r²SCAN+rVV10 predicts that the (001) surface plane of Hf₂Sb (space group I4/mmm) (thickness t = 4.7 Å) (remark: doubtful: it includes the strain energy of another functional's geometry) has a surface energy of 2.58 J/m².